DFT results

At the HSE level, BiMg2HfO6 in R3 shows a calculated lowest direct bandgap of 2.48 eV and a calculated Eg (with SOC) of 0.90 eV.
At the r²SCAN level, Na2Li2CeO4 in C2/m shows a calculated lowest direct bandgap of 2.62 eV.
At the HSE level, K3Sr2PdO6 in C2/m shows a calculated lowest direct bandgap of 0.64 eV.
According to HSE, TlRa2BiO6 in I4/m has a calculated lowest direct bandgap of 0.19 eV, a calculated Eg (with SOC) of 0.17 eV and a calculated SOC-corrected minimum direct gap of 0.17 eV.
According to HSE, Sr8Co3N8 in C2/m has a calculated lowest direct bandgap of 1.42 eV.
According to HSE, C22H20CdN6O10 in P-1 has a calculated lowest direct bandgap of 3.31 eV and a calculated Eg (with SOC) of 3.27 eV.
At the HSE level, LiMnPuO6 in P-31c shows a calculated lowest direct bandgap of 2.58 eV.
At the HSE level, In2PuO6 in P42/mnm shows a calculated lowest direct bandgap of 2.48 eV.
According to r2SCAN+rVV10, Cs4AcO4 in C2/m has a calculated lowest direct bandgap of 0.21 eV and a calculated Eg (with SOC) of 0.24 eV.
According to GW (G0W0@r2SCAN), SrMo2O5(SeO3)2 in P-1 has a calculated lowest direct bandgap of 4.70 eV, a quasiparticle weight at the valence band maximum of 0.76, a Z factor at the conduction band edge of 0.77, a calculated Eg (with SOC) of 4.61 eV and a calculated SOC-corrected minimum direct gap of 4.69 eV.
According to HSE, InCrS3 in P21/m has a calculated lowest direct bandgap of 2.21 eV.
According to r2SCAN+rVV10, C12H16F6O6 in P21212 has a calculated lowest direct bandgap of 5.76 eV.